compound & space group & case & method & remark & result \\
\hline
substitutional O on the B site next to V_N in suspended monolayer h-BN & - & - & rev-vdW-DF2 & the electrons may not be bound; an unsure charge correction; such values missed their lab check & (-/2-) double acceptor level above the valence band 5.62 eV; Fermi-level position of the -1/-2 charge-state transition, with the vacuum level as zero -0.36 eV \\
alpha-aluminum(III) oxide & - & P_{O} center, total magnetization (μB): 1 for q = +2, 0 for q = +1, metastable minimum for q = +1 & HISS & one charge is never the lowest (negative U); this method missed its lab check & (2+/+) double donor level above the valence band 3.37 eV; (2+/+) double donor level below the conduction band 6.08 eV \\
3C-SiC & F-43m & interstitial W & HSE & a lower state may be missing; spin-orbit coupling matters here, and is left out; less sure for a partly filled d or f shell; a charge may not be stable; this method missed its lab check & (4+/3+) transition level above the valence band 0.30 eV; (4+/3+) transition level below the conduction band 1.93 eV \\
zinc-blende aluminum monophosphide & F-43m & Sn_{P} center & DD-RSH-CAM & this method missed its lab check & (+/0) donor level above the valence band 0.83 eV; (+/0) donor level below the conduction band 1.66 eV; (0/-) acceptor level above the valence band 1.37 eV; (0/-) acceptor level below the conduction band 1.12 eV \\
F adatom on free-standing monolayer 2H-MoSe2 & - & - & dielectric-dependent range-separated hybrid r2SCAN & such values missed their lab check & (+/0) donor level above the valence band 0.60 eV; (+/0) donor level below the conduction band 1.83 eV; Fermi-level position of the +1/0 charge-state transition, with the vacuum level as zero -5.38 eV; (0/-) acceptor level above the valence band 1.13 eV; (0/-) acceptor level below the conduction band 1.30 eV; Fermi-level position of the 0/-1 charge-state transition, with the vacuum level as zero -4.85 eV \\
hexagonal lanthanum sesquioxide & P-3m1 & V_{La} center, total magnetization (μB): 1 for q = 0, 0 for q = -1, metastable minimum for q = -1 & HISS & the same atoms are lower as another defect; this method missed its lab check & (0/-) acceptor level above the valence band 1.59 eV; (0/-) acceptor level below the conduction band 4.30 eV \\
wurtzite aluminium nitride & - & Ta_{Al} center & HSE & spin-orbit coupling matters here, and is left out; less sure for a partly filled d or f shell; the host's gap may be too narrow & (2+/+) double donor level above the valence band 3.34 eV; (2+/+) double donor level below the conduction band 2.26 eV; (+/0) donor level above the valence band 4.03 eV; (+/0) donor level below the conduction band 1.57 eV; (0/-) acceptor level above the valence band 5.23 eV; (0/-) acceptor level below the conduction band 0.37 eV \\
cubic boron monoarsenide & - & Mg_{B} center & HSE & may be too deep; not checked against measurements & (0/-) acceptor level above the valence band 0.44 eV; (0/-) acceptor level below the conduction band 1.39 eV \\
lone F adatom on free-standing phosphorene-like (puckered) monolayer GeS & - & - & r2SCAN+rVV10 & such values missed their lab check & (+/-) transition level above the valence band 0.81 eV; (+/-) transition level below the conduction band 1.17 eV; Fermi-level position of the +1/-1 charge-state transition, with the vacuum level as zero -4.53 eV \\
cubic yttrium sesquioxide & Ia-3 & Pd_{i} center & DD-RSH-CAM & a lower state may be missing; less sure for a partly filled d or f shell; the host's gap may be too wide; this method missed its lab check & (2+/+) double donor level above the valence band 3.06 eV; (2+/+) double donor level below the conduction band 4.02 eV; (+/0) donor level above the valence band 4.14 eV; (+/0) donor level below the conduction band 2.94 eV; (0/2-) transition level above the valence band 5.99 eV; (0/2-) transition level below the conduction band 1.10 eV \\
c-elemental silicon & - & Rh_{i} center, M_tot = 1 μ_B at q = 0, M_tot = 0 μ_B at q = -1 & HSE & - & (0/-) acceptor level above the valence band 0.58 eV; (0/-) acceptor level below the conduction band 0.56 eV \\
tungstenite (tungsten(IV) sulfide) & P63/mmc & Au_{W} center & G0W0@r2SCAN + r2SCAN+rVV10 relaxation energies & spin-orbit coupling matters here, and is left out; less sure for a partly filled d or f shell; a charge may not be stable; a lower state may be missing; not converged with the cell's size; not checked against measurements & (-/2-) double acceptor level above the valence band 1.42 eV \\
monoclinic ZrO2 & P21/c & Cl on O's site, on the 4e site with 3 Zr + 1 O neighbours at a mean 2.21 Å & r2SCAN with HSE06 band edges + a polaron self-interaction correction & the host's gap may be too narrow; this method missed its lab check & (+/0) donor level above the valence band 4.81 eV; (+/0) donor level below the conduction band 0.40 eV \\
InGaZnO4 & P2/m & Zn on Ga's site, with its cations ordered, net spin 2 μB at charge +1 and 1 μB at charge 0, in a metastable form at charge +1 & r²SCAN & one charge would lose its carrier to a band; depends on the cell's size; this method missed its lab check & (+/0) donor level above the valence band -0.11 eV; (+/0) donor level below the conduction band 1.90 eV \\
CuAu-I ordered InGaAs2 & P-4m2 & vacancy of Ga, an ordered alloy, in its lowest form at each charge & DD-r2SCAN & not checked against measurements & (2-/3-) triple acceptor level above the valence band 0.54 eV; pressure coefficient of ε(-2/-3) − EV -2 meV/GPa; pressure derivative of the (-2/-3) level depth below the conduction-band minimum 102 meV/GPa \\
diamond (carbon) & - & Ti_{C} center & r2SCAN with HSE06 band edges & less sure for a partly filled d or f shell; the host's gap may be too narrow; this method missed its lab check & (+/0) donor level above the valence band 0.30 eV; (+/0) donor level below the conduction band 5.00 eV; (0/-) acceptor level above the valence band 4.24 eV; (0/-) acceptor level below the conduction band 1.05 eV \\
zinc-blende indium monophosphide & F-43m & F_{i} center & DD-RSH-CAM & a lower state may be missing; this method missed its lab check & (+/-) transition level above the valence band 0.36 eV; (+/-) transition level below the conduction band 1.09 eV \\
Ge substituting for S in free-standing monolayer 1T-SnS2 & - & - & HSE & the same atoms are lower as another defect; such values missed their lab check & (0/-) acceptor level above the valence band 2.11 eV; (0/-) acceptor level below the conduction band 0.41 eV; Fermi-level position of the 0/-1 charge-state transition, with the vacuum level as zero -5.33 eV; (2+/0) transition level above the valence band 1.09 eV; (2+/0) transition level below the conduction band 1.43 eV; Fermi-level position of the +2/0 charge-state transition, with the vacuum level as zero -6.35 eV \\
wurtzite BeO & P63mc & interstitial Mo & DD-RSH-CAM & a lower state may be missing; less sure for a partly filled d or f shell; the host's gap may be too wide; the guest may have taken a host atom's site; this method missed its lab check & (4+/3+) transition level above the valence band 2.41 eV; (4+/3+) transition level below the conduction band 9.26 eV \\
anosovite-type tritantalum pentanitride & - & Mo_{i} center & DD-RSH-CAM & a lower state may be missing; less sure for a partly filled d or f shell; a charge may not be stable; this method missed its lab check & (5+/4+) transition level above the valence band 0.72 eV; (5+/4+) transition level below the conduction band 1.58 eV; (2+/+) double donor level above the valence band 1.83 eV; (2+/+) double donor level below the conduction band 0.47 eV; (+/0) donor level above the valence band 1.98 eV; (+/0) donor level below the conduction band 0.32 eV \\
Cl adsorbed on free-standing monolayer 1T-ZrSe2 & - & - & dielectric-dependent range-separated hybrid r2SCAN & a shallow level, mostly set by the cell's size; depends on the cell's size; one charge is never the lowest in HSE06 (negative U); such values missed their lab check & (0/-) acceptor level above the valence band 0.50 eV; (0/-) acceptor level below the conduction band 1.32 eV; Fermi-level position of the 0/-1 charge-state transition, with the vacuum level as zero -5.99 eV \\
monoclinic hafnium(IV) oxide & P21/c & (H_{i} + La_{Hf}) complex, total magnetization (μB): 1 for q = -1, 0 for q = -2, metastable minimum for q = -1 & DD-r2SCAN & one charge is never the lowest (negative U) & (-/2-) double acceptor level above the valence band 3.00 eV; (-/2-) double acceptor level below the conduction band 3.58 eV \\
Cu2O & Pn-3m & Zn on Cu's site & HSE & spin-orbit coupling matters here, and is left out; this method missed its lab check & (+/0) donor level above the valence band 1.37 eV; (+/0) donor level below the conduction band 0.66 eV \\
interstitial oxygen in amorphous indium gallium zinc oxide (In:Ga:Zn = 3:1:2) & - & at a site where it rests at charge 0 as a peroxide ion, with O bonded to Zn at 2.02 Å, and O bonded to Zn at 1.93 Å, Ga at 1.98 Å, In at 2.39 Å & r²SCAN & a learned potential made the glass; not checked against measurements, and a related check on crystals missed; one site in one model & (0/2-) transition level above the valence band 0.44 eV \\